DFT results

We ran HISS+SOC on hexagonal ZnZr₃ in P6̄m2 and found that its volume is 22.0 Å³ per atom.

When orthorhombic MoRu in Pmma is calculated with MS1, the volume is 14.5 Å³ per atom.

When Ba3Sr2N2S2 in Cm is calculated with HSE06, the volume is 28.2 Å³ per atom.

We ran BLYP on tetragonal BaAgGa₃ in I4mm (+1.6% biaxial strain in the (001) plane) and found that its volume is 26.3 Å³ per atom.